{"formula": "Ni2RhSc", "sg": "#123", "case": "using the ScRhPt2 cell parameters", "xc": "DFT-HSE06", "magnetization M [μ_B/atom]": 0.4}
{"formula": "Al5Ti", "sg": "#167", "xc": "DFT (LDA)", "ΔEf [eV atom⁻¹]": -0.2}
{"formula": "HfTi2C3", "sg": "#71", "xc": "HISS", "minimum optical phonon frequency ω_min at the Γ point (imaginary modes negative) [cm-1]": 211.4}
{"formula": "Ca3MgO", "sg": "Pm-3m", "xc": "PET-OMAD-S (machine-learned potential)", "bulk elastic modulus [GPa]": 44}
{"formula": "Zn3PbSe3Te", "sg": "#156", "xc": "DFT (LDA)", "remark": "without LO-TO splitting", "highest optical phonon frequency at Γ [cm-1]": 225}
{"formula": "Ga3Pt2", "sg": "P-3m1", "xc": "MS-B86bl", "ΔEf [eV atom⁻¹]": -0.6}
{"formula": "PbK2STe", "sg": "#11", "case": "shear strain of +3.6% between the [100] and [010] directions", "xc": "DFT-HSE06", "computed VBM–CBM gap [eV]": 1.7}
{"formula": "AuCsH3", "sg": "#139", "xc": "r²SCAN+D3(BJ)", "remark": "doubtful", "electron band mass [m0]": 0.39}
{"formula": "CaSnO3", "sg": "Cmcm", "xc": "DFT-HSE06", "computed smallest direct gap [eV]": 4.328}
{"formula": "CrSeTe", "sg": "P3m1", "xc": "PBEsol+SOC", "N(E) within ~0.2 eV of EF [states/eV per atom]": 0.542, "largest on-site spin moment [Bohr magnetons]": 2.651, "maximum absolute site-resolved orbital moment m_orb [Bohr magnetons]": 0.007}
{"formula": "SiRu2O6", "sg": "#162", "xc": "DFT (LDA)", "remark": "doubtful", "average volume per atom [Å³/atom]": 9}
{"formula": "MnAuCaSi2", "sg": "#119", "xc": "HSE03", "remark": "without LO-TO splitting", "highest optical phonon frequency at Γ [cm-1]": 426}